Simulation summary

Task: estimate the B2GP-PLYP-D3(BJ)//ωB97X-D3(BJ) result for the gas-phase dissociative electron attachment e⁻ + Sc(MeCp)3 → Sc(MeCp)2 + MeCp⁻ (remark: not checked against measurements).
Answer: thermochemical threshold E$_{th}$(0 K) 1.66 eV

Q: What does PBE0-D3(BJ)//ωB97X-D3(BJ) give for dissociative electron capture by gaseous GeH$_{2}$I$_{2}$ to give GeHI$_{2}$ + H⁻ (remark: not checked against measurements)?
A: The thermochemical threshold E$_{th}$(0 K) is 2.49 eV.

Q: What does PBE0-D3(BJ)//ωB97X-D3(BJ) give for the gas-phase dissociative electron attachment e⁻ + In(allyl)3 → In(allyl)2 + allyl⁻ (remark: not checked against measurements)?
A: The thermochemical threshold E$_{th}$(0 K) is 1.33 eV.

Q: What does B2GP-PLYP-D3(BJ)//ωB97X-D3(BJ) give for the gas-phase electron-impact dissociative ionization ZnHBr + e⁻ → H⁺ + ZnBr + 2e⁻ (remark: not checked against measurements)?
A: The thermochemical threshold E$_{th}$(0 K) is 16.80 eV.

Q: What does B2GP-PLYP-D3(BJ)//ωB97X-D3(BJ) give for the gas-phase dissociative electron attachment e⁻ + BMe2(iPr) → BMe(iPr) + CH3⁻ (remark: not checked against measurements)?
A: The thermochemical threshold E$_{th}$(0 K) is 4.37 eV.

Q: What does ωB97M-V//ωB97X-D3(BJ) give for the gas-phase dissociative electron attachment e⁻ + GeHMeCl → GeHCl⁻ + CH3 (remark: not checked against measurements)?
A: The thermochemical threshold E$_{th}$(0 K) is 0.47 eV.

Q: What does PBE0-D3(BJ)//ωB97X-D3(BJ) give for the gas-phase dissociative ionization e⁻ + GeMe(CF3) → Ge(CF3) + CH3⁺ + 2 e⁻ (remark: not checked against measurements)?
A: The thermochemical threshold E$_{th}$(0 K) is 12.76 eV.

Task: estimate the r2SCAN-D4//ωB97X-D3(BJ) result for the gas-phase dissociative electron attachment e⁻ + Mo(EtCp)2 → Mo(EtCp)⁻ + EtCp (remark: not checked against measurements).
Answer: thermochemical threshold E$_{th}$(0 K) 4.12 eV

Q: What does B2GP-PLYP-D3(BJ)//ωB97X-D3(BJ) give for the gas-phase dissociative ionization e⁻ + ZrF3(NMe2) → ZrF2(NMe2) + F⁺ + 2 e⁻ (remark: not checked against measurements)?
A: The thermochemical threshold E$_{th}$(0 K) is 24.01 eV.

Q: What does r2SCAN-D4//ωB97X-D3(BJ) give for the gas-phase ion-pair formation e⁻ + AlH(OtBu) → Al(OtBu)⁺ + H⁻ + e⁻ (remark: not checked against measurements)?
A: The thermochemical threshold E$_{th}$(0 K) is 9.22 eV.

Task: estimate the ωB97M-V//ωB97X-D3(BJ) result for the gas-phase dissociative ionization e⁻ + Ir(NMe2)3 → Ir(NMe2)2 + NMe2⁺ + 2 e⁻ (remark: not checked against measurements; a ground state's spin is unsure; the ion is taken intact, though it has a lower isomer).
Answer: thermochemical threshold E$_{th}$(0 K) 11.71 eV

Task: estimate the r2SCAN-D4//ωB97X-D3(BJ) result for the gas-phase electron-impact dissociative ionization CFClBr + e⁻ → Br⁺ + CFCl + 2e⁻ (remark: not checked against measurements).
Answer: thermochemical threshold E$_{th}$(0 K) 13.99 eV

Task: estimate the CCSD(T)//ωB97X-D3(BJ) result for the gas-phase dissociative electron attachment e⁻ + tBuCHO → tBu + HCO⁻ (parent molecule: 2,2-dimethylpropanal) (remark: not checked against measurements).
Answer: thermochemical threshold E$_{th}$(0 K) 3.14 eV

Q: What does ωB97M-V//ωB97X-D3(BJ) give for the gas-phase dissociative ionization e⁻ + CClBrI → CBrI⁺ + Cl + 2 e⁻ (remark: not checked against measurements)?
A: The thermochemical threshold E$_{th}$(0 K) is 11.55 eV.

Q: What does PBE0-D3(BJ)//ωB97X-D3(BJ) give for the gas-phase ion-pair formation e⁻ + WEtCl5 → WEtCl4⁺ + Cl⁻ + e⁻ (remark: not checked against measurements)?
A: The thermochemical threshold E$_{th}$(0 K) is 6.45 eV.

Task: estimate the ωB97M-V//ωB97X-D3(BJ) result for the gas-phase dissociative ionization e⁻ + Ru(CO)2(CNMe) → Ru(CO)2⁺ + CNMe + 2 e⁻ (CNMe: methyl isocyanide) (remark: not checked against measurements; unsure, as CCSD(T) disagrees).
Answer: thermochemical threshold E$_{th}$(0 K) 8.97 eV